DFT results

β-Si3N4(0001) with 6.0 NH2 and 6.0 NH per nm², band of the symmetric N-H stretch of weakly hydrogen-bonded NH2 bonded to Hf and Si (one mode per cell) at the reacting site before the step N-H* + N-HfCl3* → (N)2HfCl2* + HCl (earlier: HfCl4 binds at N-H and loses Cl as HCl), 1.5 nm² cell by PBEsol (remark: not checked against measurements; rough, from few k-points) → I_IR per cell (in-plane, x + y) 200 km/mol